Simulation summary

Ni$_{2}$Co$_{3}$CuS$_{8}$ (#160), neutral copper antisite on the nickel site (6-fold site), 28-atom supercell
functional: r²SCAN
mean outward displacement of first-shell atoms from the defect site: 0.052 Å
largest atomic shift in the host crystal: 0.057 Å

AlIn$_{2}$N$_{3}$ (#156), neutral aluminum vacancy (site 1 of 2), 36-atom supercell
functional: r²SCAN
mean outward displacement of first-shell atoms from the defect site: 0.560 Å
largest atomic shift in the host crystal: 0.627 Å

Zn$_{5}$Zr$_{4}$Sc (#123), neutral zinc antisite on the zirconium site (site 2 of 2), 40-atom supercell
functional: r²SCAN
mean outward displacement of first-shell atoms from the defect site: -0.179 Å
largest atomic shift in the host crystal: 0.179 Å

Zn$_{5}$CdMgO$_{7}$ (#160), neutral oxygen vacancy (site 2 of 7), 42-atom supercell
functional: HSE
mean outward displacement of first-shell atoms from the defect site: -0.142 Å
largest atomic shift in the host crystal: 0.241 Å

SnPb$_{5}$S$_{2}$Te$_{4}$ (#6), neutral sulfur antisite on the tellurium site (site 1 of 4), 24-atom supercell
functional: r²SCAN
mean outward displacement of first-shell atoms from the defect site: -0.134 Å
largest atomic shift in the host crystal: 0.253 Å

In4GaAl2As7 (P1), neutral As vacancy (site 3 of 7), 28-atom cell
functional: GGA-PBEsol
mean outward displacement of first-shell atoms from the defect site: -0.175 Å
largest atomic shift in the host crystal: 1.035 Å

Sc3FeC3 (Cmcm), neutral Sc vacancy (site 2 of 2), 28-atom cell
functional: GGA-PBEsol
mean outward displacement of first-shell atoms from the defect site: 0.089 Å
largest atomic shift in the host crystal: 0.186 Å

Y$_{2}$MgO$_{4}$ (#74), neutral magnesium vacancy, 28-atom supercell
functional: r²SCAN
remark: doubtful: the cell, or its vacuum, may be too small for this result
mean outward displacement of first-shell atoms from the defect site: 0.364 Å
largest atomic shift in the host crystal: 0.464 Å

Al$_{3}$Ru$_{4}$B$_{2}$ (#123), neutral boron vacancy, 36-atom supercell
functional: r²SCAN
mean outward displacement of first-shell atoms from the defect site: 0.001 Å
largest atomic shift in the host crystal: 0.103 Å

SnPtO4 (P2/m), neutral Sn vacancy, 24-atom cell
functional: GGA-PBEsol
mean outward displacement of first-shell atoms from the defect site: 0.021 Å
largest atomic shift in the host crystal: 0.144 Å

Ga$_{3}$Zn$_{4}$Ba$_{2}$Si (#115), neutral zinc vacancy (site 3 of 3), 30-atom supercell
functional: r²SCAN
mean outward displacement of first-shell atoms from the defect site: -0.183 Å
largest atomic shift in the host crystal: 0.625 Å

Al$_{5}$Ga$_{3}$PAs$_{7}$ (#6), neutral arsenic vacancy (site 7 of 7), 32-atom supercell
functional: GGA-PBEsol
mean outward displacement of first-shell atoms from the defect site: -0.289 Å
largest atomic shift in the host crystal: 0.392 Å

Ti$_{2}$WTa$_{3}$C$_{6}$ (#2), neutral titanium vacancy, 24-atom supercell
functional: r²SCAN
mean outward displacement of first-shell atoms from the defect site: 0.048 Å
largest atomic shift in the host crystal: 0.105 Å

Ga$_{7}$InP$_{7}$As (#8), neutral gallium antisite on the phosphorus site (site 1 of 4), 32-atom supercell
functional: r²SCAN
mean outward displacement of first-shell atoms from the defect site: 0.063 Å
largest atomic shift in the host crystal: 0.148 Å

UOSe (P4/nmm), neutral U vacancy, 24-atom cell
functional: GGA-PBEsol
mean outward displacement of first-shell atoms from the defect site: 0.192 Å
largest atomic shift in the host crystal: 0.192 Å

Al$_{9}$NbTa$_{2}$ (#139), neutral aluminum antisite on the niobium site, 48-atom supercell
functional: r²SCAN
mean outward displacement of first-shell atoms from the defect site: 0.011 Å
largest atomic shift in the host crystal: 0.030 Å

CaSnN2 (R-3m, #166), v(Sn) (q = 0), 28-site supercell
functional: r²SCAN
mean outward displacement of first-shell atoms from the defect site: 0.173 Å
largest atomic shift in the host crystal: 0.184 Å

NbCrCa$_{2}$O$_{6}$ (#14), neutral niobium antisite on the calcium site, 40-atom supercell
functional: HSE
remark: not the ground state
mean outward displacement of first-shell atoms from the defect site: -0.099 Å
largest atomic shift in the host crystal: 0.281 Å

Cd$_{2}$Mg$_{2}$S$_{3}$Se (#160), neutral selenium vacancy, 32-atom supercell
functional: r²SCAN
mean outward displacement of first-shell atoms from the defect site: -0.303 Å
largest atomic shift in the host crystal: 0.516 Å

pyrite-type RuSe$_{2}$, neutral selenium vacancy, 24-atom supercell
functional: r²SCAN
mean outward displacement of first-shell atoms from the defect site: -0.009 Å
largest atomic shift in the host crystal: 0.331 Å

Ag$_{3}$PdLa$_{4}$ (#25), neutral silver vacancy (site 3 of 3), 32-atom supercell
functional: r²SCAN
mean outward displacement of first-shell atoms from the defect site: -0.024 Å
largest atomic shift in the host crystal: 0.095 Å

AlInP$_{2}$ (#25), neutral indium vacancy (site 3 of 3), 24-atom supercell
functional: GGA-PBEsol
mean outward displacement of first-shell atoms from the defect site: -0.143 Å
largest atomic shift in the host crystal: 0.144 Å

IrCa$_{2}$O$_{4}$ (#65), neutral calcium vacancy, 28-atom supercell
functional: r²SCAN
mean outward displacement of first-shell atoms from the defect site: 0.123 Å
largest atomic shift in the host crystal: 0.218 Å

SnZnMgO$_{4}$ (#8), neutral tin vacancy (6-fold site), 28-atom supercell
functional: r²SCAN
mean outward displacement of first-shell atoms from the defect site: 0.137 Å
largest atomic shift in the host crystal: 0.225 Å